Calculated properties

formula; space group; system; functional; remark; result
reduced-density amorphous InGaZnO4 (ρ = 5.53 g cm⁻³); -; "O atom (bonded to 1 In, 1 Ga and 1 Zn; 3.36 Å from the defect) at interstitial H (charge -1; as a hydroxyl; nearest metals Zn at 2.6 Å, In at 2.8 Å, Ga at 2.9 Å, Ga at 2.9 Å and In at 3.1 Å)"; r2SCAN; "such values missed their lab check; a learned potential made the glass; it may ionize in a larger cell; metals trap two of the electrons, and in HSE06 such forms are almost never as stable as charge +1"; "C_Q(¹⁷O) 5.75 MHz; electric-field-gradient (EFG) asymmetry η 0.30"
hafnium oxide; P21/c; baddeleyite cell with a < b < c and β = 100°, tensile strain along [001] under uniaxial-stress conditions; HSE06 on r2SCAN geometries; on a coarse k-mesh that may miss the band edges; band gap at the r2SCAN maximum stress 5.92 eV